- magnesium oxide (space group Fm-3m), Bi-on-Mg substitution (Bi_Mg): hybrid DFT (HSE06) shortest Bi–O bond length, q = 0 2.32 Å, Δr(Bi) from the lattice site, q = 0 0.01 Å, shortest Bi–O bond length, q = -1 2.36 Å, Δr(Bi) from the lattice site, q = -1 0.01 Å